{"formula": "monoclinic SrAs2P", "sg": "No. 12", "xc": "r2SCAN+rVV10", "bulk modulus K [GPa]": 49}